BEEF-vdW run on CuPd2 (space group I4/mmm, no. 139) finished: volume = 14.7 Å^3/atom
PBEsol run on TiTa2Ge2Si4 (space group C222, no. 21) finished: bulk modulus B_0 = 173 GPa
r2SCAN+SOC run on HfCuAl2 (space group C2/m, no. 12) finished: density of states within about 0.4 eV of the Fermi energy = 0.353 states/eV per atom
HSE12s run on CaZnP (space group C2/m, no. 12), uniaxially strained by +1% along [010] finished: volume = 21.6 Å^3/atom
RS-DDH run on NaInF2Cl2 (space group P4/mmm, no. 123) finished: photon energy at which the absorption coefficient reaches 10 μm⁻¹ = 7.392 eV, reflectance (589 nm) = 3.813 %, index of refraction n for 589 nm light = 1.485, Im(ñ) at 589 nm = 0.000, index of refraction n for 193 nm light = 1.653, Im(ñ) at 193 nm = 0.000
MACE-MPA-0 (machine-learned potential) run on Mn3Al2Sn (space group P-3m1) finished: elastic tensor component C11 = 156.2 GPa, elastic tensor component C12 = 69.93 GPa, elastic tensor component C13 = 45.33 GPa, elastic tensor component C33 = 157.2 GPa, elastic tensor component C44 = 11.52 GPa
r²SCAN run on SrPd2Ga (space group R-3m, no. 166) finished: density of states within about 0.2 eV of the Fermi energy = 0.434 states/eV per atom, average Fermi velocity = 6.669 10⁵ m/s, directionally averaged bare plasma frequency = 5.906 eV, in-plane Drude plasma frequency = 6.946 eV, Drude plasma energy ħω_p along the c axis = 2.852 eV, direction-averaged ρλ = 12.07 10⁻¹⁶ Ω m²
HSE06 run on In2Al2As3Bi (space group R3m) finished: calculated bandgap = 0.00 eV